bare (0001) face of ruthenium, H2O adsorbed on a full inhibitor layer of methoxytrimethylsilane (bound by SiMe3(OMe) → SiC4H11O* + ½ H2; 2.5 per nm²), 1.57 nm² cell | r²SCAN+rVV10 (remark: includes a rearrangement of the surface; some of the layer's molecules broke further as it was packed) | shortest adsorbate–surface O–Ru distance (O of the adsorbate, Ru of the surface) 2.19 Å | shortest adsorbate–surface H–O distance (H of the adsorbate, O of the surface) 1.62 Å | net Bader charge on the adsorbed molecule 0.03 e